## amorphous Ga2O3 (a-Ga2O3), O atom (bonded to 4 Ga; to 3 Ga without the defect; 3.75 Å from the defect) at an O vacancy (charge +2; the missing O was bonded to 3 Ga; nearest metals Ga at 2.2 Å, Ga at 2.5 Å, Ga at 2.5 Å, Ga at 3.0 Å and Ga at 3.6 Å)
HSE06 on r²SCAN geometries results
remark: such values missed their lab check; a learned potential made the glass
¹⁷O quadrupole coupling constant (C_Q): 3.24 MHz

## HCHO adsorbed on Ru(0001) precovered with 1.3 PhEt per nm², 1.59 nm² cell, PhEt: ethylbenzene
rev-vdW-DF2 results
remark: this method missed its lab check on clean surfaces
adsorption energy, with more negative values meaning stronger binding: -1.49 eV

## gaseous SiF2(NH3), name: amminedifluorosilicon
binary-encounter-Bethe (BEB) theory on G0W0 levels//ωB97X-D3(BJ) results
remark: this method missed its lab check
peak electron-impact TICS: 8.54 Å²

## amorphous InGaZnO_x (In/Ga/Zn molar ratio 1/3/6), Zn atom (bonded to 4 O; 2.50 Å from the defect) at interstitial H (charge +1; as a hydroxyl; nearest metals Zn at 2.4 Å, Zn at 2.4 Å, Zn at 2.5 Å, Ga at 2.6 Å and Zn at 2.6 Å)
HSE06 on r²SCAN geometries results
remark: such values missed their lab check; a learned potential made the glass
nuclear quadrupole coupling constant C_Q of ⁶⁷Zn: -30.6 MHz

## gas-phase reaction Mo(MeCp)(CO)(NO) + Si(OH)(OSiH3)3 → MoH(OSi(OSiH3)3)(MeCp)(CO)(NO), second reactant: a molecular model of a lone silanol; surface modeled: silica
PW6B95-D3(BJ)//ωB97X-D3(BJ) results
remark: not checked against measurements
enthalpic barrier at 298 K from infinitely separated reactants along the singlet reaction path: -38.5 kJ/mol

## bond scission SiH2Cl2* → SiHCl2* + H* on Ru/Si-terminated CsCl-structure RuSi(110) bearing 6.2 coadsorbed CO per nm², 0.97 nm² surface supercell
harmonic transition-state theory on RPBE//rev-vdW-DF2 results
remark: the reactant is unbound in this method, so this means little
log10(k1/s⁻¹), forward step, T = 200 °C: 6.0
log10(k1/s⁻¹), forward step, T = 300 °C: 7.2
log10(k1/s⁻¹), forward step, T = 400 °C: 8.1

## amorphous InGaZnO_x (In/Ga/Zn molar ratio 2/1/2), In atom (bonded to 6 O; 2.57 Å from the defect) at interstitial H (charge -1; as a hydroxyl; nearest metals In at 2.6 Å, In at 2.6 Å, Zn at 2.8 Å, In at 2.9 Å and Zn at 3.1 Å)
HSE06 on r²SCAN geometries results
remark: such values missed their lab check, which had only other elements; a learned potential made the glass; it may ionize in a larger cell; metals trap two of the electrons, and in HSE06 such forms are almost never as stable as charge +1
nuclear quadrupole interaction constant C_Q(¹¹⁵In): -202 MHz

## one N atom on free-standing monolayer 1H-WS2 with two S vacancies, one in each face and as close as they can be
RPBE-D3(0) on r²SCAN+rVV10 geometries results
remark: r2SCAN+rVV10 missed the one such barrier measured; bonds of the sheet break open; partly strain, at r2SCAN+rVV10's lattice constant
energy of the membrane-crossing transition state relative to the separated atom and sheet: -5.82 eV
energy of the penetration transition state referenced to ½ N2: -0.79 eV
ΔETS (permeation, pristine-sheet adatom reference): -4.58 eV

## bare a-InGaZnO4 modified by 2:1 F-for-O replacement (0.9/nm²), recoil ejection of F from the surface, kick along the outward normal to the F atom, which has 1 F-In and 1 F-Ga bonds to the surface and is outermost, 1.16 nm² cell at 0 K
r2SCAN results
remark: not checked against measurements; a learned potential made the glass
vertical dissociation energy for removing a neutral fluorine atom at fixed geometry: 5.78 eV

## hafnon (HfSiO4), P atom occupying a Si lattice site paired with a Hf vacancy, charge -3, C2v symmetry, local vibrational mode: the 2nd highest of 2
RPBE at r²SCAN's lattice results
remark: its lab check passed, but had no case like this; may lie within the host's longitudinal optical band
harmonic frequency ω: 1146 cm-1

## protolytic ligand exchange Hf(N(CH3)2)4 + HCOOH → Hf(N(CH3)2)3(HCOO) + HN(CH3)2 in the gas phase
ωB97X-D3(BJ) results
length of the reacting Hf–N bond in the first reactant: 2.05 Å
first-reactant Mayer bond order for the Hf–N bond that undergoes reaction: 1.04
Hirshfeld charge of Hf in the first reactant: 0.70 e
length of the hydrogen–oxygen bond that reacts in the second reactant: 0.97 Å
H–O Mayer bond order in the second reactant (reacting bond): 0.95

## non-crystalline Na2Si2O5, one H2 molecule, min.-energy site, 1 cell, d(center–nearest atom) = 2.57 Å in pristine glass, min. contact d(H···Na) = 2.51 Å
r²SCAN on r²SCAN+rVV10 geometries results
remark: not checked against measurements; a learned potential made the glass
solution energy (relative to the free gas, negative if bound): -0.10 eV

## bare monoclinic HfO2(001), reacted trisilylamine (split into H8NSi3 (on Hf and O) and H (on Hf)), coverage 0.95 per nm²
r²SCAN on r²SCAN+rVV10 geometries results
remark: the surface is metastable, as it has a lower form; other products may be lower
vacuum-level shift upon adsorption (vs. the adsorbate-free surface): -0.21 eV

## 3C-SiC (F-43m), Au on Si's site, 3C polytype, charge +2, spin 1/2, about C3v symmetry, nucleus: C with 3 Si at 1.88 Å and 1 Au at 2.10 Å, with the most spin
PBEsol on HSE06 geometries results
isotropic HFCC for ¹³C: 23.5 MHz
¹³C anisotropic hyperfine parameter b (A∥ = a + 2b): 27.6 MHz
net spin within the atom's Voronoi cell: 0.287 electrons

## amorphous ternary oxide containing gallium and zinc in a mole ratio of 1 to 1, Ga atom (bonded to 4 O; 3.87 Å from the defect) at interstitial H (charge -1; as a hydroxyl; nearest metals Zn at 2.6 Å, Ga at 2.6 Å, Zn at 2.7 Å, Zn at 2.8 Å and Ga at 2.9 Å)
r2SCAN results
remark: not checked against measurements; a learned potential made the glass; metals trap two of the electrons; without the cell's charged background, about 0.2 eV higher per unit of positive charge; with the core hole its sign may differ
Ga 1s binding energy shift in the initial-state approximation, relative to the Ga mean in the pristine film: 0.05 eV
initial-state contribution to the Ga 1s binding energy shift, referenced to the same atom with no defect present: -0.01 eV

## amorphous InGaZnO_x (In/Ga/Zn molar ratio 2/1/1), O atom (neighbours Ga at 1.82 Å (which has 4 O), Zn at 2.08 Å (4 O), Zn at 2.09 Å (4 O), In at 2.26 Å (4 O); 2.1 Å from the defect) at an O vacancy (charge 0; the missing O was bonded to 1 In and 2 Ga; nearest metals In at 1.6 Å, Ga at 1.7 Å, Ga at 2.2 Å, Zn at 3.4 Å and Zn at 3.5 Å), spectral broadening 1 eV, measured ZnO peak used as the energy calibration standard
r²SCAN with a full core hole results
remark: not checked against measurements; a learned potential made the glass
σ_peak (O K-edge absorption, 1st of 4 peaks): 1.17 Mb
absolute height of the 2nd of 4 peaks in the oxygen K-edge absorption spectrum: 0.77 Mb
peak absorption cross section σ_peak at the oxygen K edge (3rd peak out of 4): 0.47 Mb
σ_peak (O K-edge, peak 4 of 4): 0.50 Mb

## a Si dangling bond (backed by two Si and one O) near the interface of HfSiO4 on Si(001), 0.7 Å into the Si from interface 1, the upper (001) face of Si against HfSiO4, total charge 0, reaction: Si-H + HF → Si-F + H2
r2SCAN results
remark: one path at one site in one model; only H's modes are counted, with one too many at the saddle; not checked against measurements
ΔE_ZPE‡ (forward, H): -0.116 eV
forward-barrier shift from zero-point motion with deuterium: -0.082 eV
ΔZPE of the reverse barrier with hydrogen: -0.001 eV
zero-point energy correction to the reverse barrier for deuterium: 0.000 eV
ΔZPE of reaction for H: -0.116 eV
change in reaction energy due to zero-point energy, deuterated: -0.082 eV

## the reaction MoCp(CO)2(NO)* → MoCp(CO)2* + NO* on Mo(110) precovered with 4.6 NH per nm², 1.75 nm² cell
harmonic transition-state theory on RPBE//rev-vdW-DF2 results
remark: the saddle has no imaginary mode on a rigid slab; a lower path, on which other bonds change too, may exist; may be too fast, as any rise to the separated fragments isn't counted
common logarithm of the reaction probability per surface collision from the gas phase at 300 °C, layer blocking not included: 0.0

## Ir(CH2CHCH2)3* dissociation to Ir(CH2CHCH2)2* + CH2CHCH2* on CH2CHCH2-precovered Ir(111) (3.1 CH2CHCH2 nm⁻²), 1.61 nm² surface supercell
rev-vdW-DF2 results
remark: this method missed its lab check on clean surfaces' barriers; the clean surface's value is doubtful; it binds differently on the clean surface
change in apparent activation energy relative to the clean surface, both measured from the gas phase: 0.79 eV

## gaseous CF3CHFCF3, name: 1,1,1,2,3,3,3-heptafluoropropane
G0W0@ωB97X-D3(BJ)//ωB97X-D3(BJ) results
ionisation energy of occupied level 1, counted from the highest, degenerate levels grouped: 14.0 eV
ionisation energy of occupied level 2, counted from the highest, degenerate levels grouped: 14.5 eV
ionisation energy of occupied level 3, counted from the highest, degenerate levels grouped: 16.0 eV
ionisation energy of occupied level 4, counted from the highest, degenerate levels grouped: 16.3 eV
ionisation energy of occupied level 5, counted from the highest, degenerate levels grouped: 16.7 eV
ionisation energy of occupied level 6, counted from the highest, degenerate levels grouped: 17.0 eV

## non-crystalline Nb2O5, reaction Nb-O + HBr → Nb-Br + H-O of one molecule with one Nb-O bond, breaking one 2.15 Å bond picked to give a low-energy product, where the target Nb has 6 bonds to O and the outgoing O has 3 to Nb, the breaking one meeting the others at 100° and 103°
PBE0-D3(BJ) on r²SCAN+rVV10 geometries results
remark: a learned potential made the glass; the molecule splits at another bond first; the attacked bond doesn't fully break
theoretical zone-center band gap of the reacted supercell: 4.08 eV

## an N dangling bond (backed by two Si) with added H near the interface of Si3N4 on the polar faces of Al0.25Ga0.75N, 5.3 Å into the amorphous Si3N4 from interface 1, the metal face, (0001), of Al0.25Ga0.75N against Si3N4
r2SCAN results
remark: one site in one model; a lower structure may be missing; the defect moves or rebonds away from this site; not checked against measurements
binding energy of H relative to an interstitial H 5.7 Å into the amorphous Si3N4, EF at the conduction-band minimum of Al0.25Ga0.75N (positive = bound): 0.06 eV

## amorphous In-Ga-Zn oxide (In:Ga:Zn = 3:2:1), Ga atom (bonded to 5 O; to 4 O without the defect; 3.93 Å from the defect) at an O vacancy holding two H (charge 0; as two H on metals; the missing O was bonded to 3 In and 1 Ga; nearest metals In at 2.1 Å, Ga at 2.2 Å, In at 2.4 Å, In at 2.4 Å and Ga at 3.7 Å)
r2SCAN results
remark: such values missed their lab check; a learned potential made the glass
C_Q(⁷¹Ga): -8.1 MHz
EFG asymmetry parameter η: 0.33

## ZrSi2 (Cmcm, #63), Re dissolved, chemical-potential range limited by precipitation of the pure elements or by vacancies forming spontaneously, without other compounds as competing phases
RPBE on r²SCAN geometries results
remark: the same calculation in r2SCAN missed its lab check; this route is in doubt
equilibrium activation energy for diffusion by the Zr vacancy mechanism, relative to its most stable site (Zr-rich limit): 8.84 eV
activation energy for Zr-vacancy-mediated diffusion at equilibrium under Si-rich conditions, referenced to the most stable site: 5.52 eV